amorphous InGaZnO4, Ga atom (bonded to 4 O; 3.62 Å from the defect) at interstitial H (charge -1; as H on metal; nearest metals In at 1.9 Å, In at 1.9 Å, Ga at 2.8 Å, Ga at 2.8 Å and Zn at 3.2 Å)
functional: DFT-r2SCAN
remark: not checked against measurements; a learned potential made the glass; usually not the lowest form at this charge; includes a lasting rearrangement of the glass; without the cell's charged background, about 0.2 eV higher per unit of positive charge; with the core hole its sign may differ
initial-state Ga 1s core-level shift (CLS) from the mean Ga binding energy in the defect-free film: -0.40 eV
Ga 1s BE shift (initial state only, same atom, defective minus pristine): -0.27 eV